HSE run on InTi₅ (10-10) surface (space group No. 189), 13.1 Å film (remark: doubtful: it includes the strain energy of another functional's geometry) finished: surface energy = 2.29 J/m²
OFR2 run on AlGaNAs (110) surface (space group No. 31), 12.6 Å film (remark: doubtful: it includes the strain energy of another functional's geometry) finished: surface energy = 0.91 J/m²
PBEsol+D3(BJ) run on MgSrH₄ (010) surface (space group No. 36), 13.3 Å film (remark: doubtful: it includes the strain energy of another functional's geometry) finished: surface energy = 0.63 J/m²
HISS run on MgCa₂S₃ (010) surface (space group No. 71), 13.8 Å film (remark: doubtful: it includes the strain energy of another functional's geometry) finished: surface energy = 0.43 J/m²
PET-OMat-S (machine-learned potential) run on MgZnTe2 (space group Pnma), (100) surface, 11.2 Å film finished: surface energy = 0.24 J/m²
r²SCAN run on MoWTa (100) surface (space group No. 42), 4.8 Å film finished: surface energy = 3.68 J/m²
HISS run on Co₂Rh₃Ru (11-20) surface (space group No. 156), 5.3 Å film (remark: doubtful: it includes the strain energy of another functional's geometry) finished: surface energy = 1.95 J/m²
r²SCAN run on ZnKP (11-20) surface (space group No. 187), 8.1 Å film finished: surface energy = 0.58 J/m²
r²SCAN run on CrMo (110) surface (space group No. 221), 12.7 Å film finished: surface energy = 3.16 J/m²
r²SCAN run on ScHfIrCu (space group F-43m), (110) surface, 11.4 Å film finished: surface energy = 1.60 J/m²
rSCAN run on wurtzite CuH (11-20) surface, 8.5 Å film (remark: doubtful: it includes the strain energy of another functional's geometry) finished: surface energy = 0.51 J/m²
GGA-PBEsol run on ordered CoNiGe₀.₅Si₁.₅ (110) surface (space group No. 42), 6.6 Å film finished: surface energy = 1.39 J/m²